First-principles data

At the DFT (PBEsol) level, LaC (#139) shows a density ρ of 6.452 g/cc, a ⟨dNN⟩ of 2.404 angstrom, a cell parameter a of 4.019 angstrom, a length of lattice vector c of 4.809 angstrom and an average distance from the C site to its 4 nearest neighbors of 2.623 angstrom. According to hybrid DFT (HSE06), In₂S₃ (#60) has a density ρ of 5.050 g/cc, a ⟨dNN⟩ of 2.575 angstrom, a cell parameter a of 9.636 angstrom, a unit-cell parameter b of 6.587 angstrom, a length of lattice vector c of 6.753 angstrom and an average distance from the In site to its 6 nearest neighbors of 2.640 angstrom. Measurements on In2S3 (β, I41/amd) find a density of 4.63 g/cm³ (300 K). According to DFT (r2SCAN), MgHgS2 (R3m) has a density ρ of 4.939 g/cc, a ⟨dNN⟩ of 2.481 angstrom, a cell parameter a of 4.108 angstrom, a length of lattice vector c of 19.95 angstrom and an average distance from the Hg site to its 4 nearest neighbors of 2.553 angstrom. According to DFT (r2SCAN), HfNbCN (#109) has a density ρ of 10.70 g/cc, a ⟨dNN⟩ of 2.217 angstrom, a cell parameter a of 4.508 angstrom, a length of lattice vector c of 9.083 angstrom and an average distance from the Nb site to its 6 nearest neighbors of 2.267 angstrom.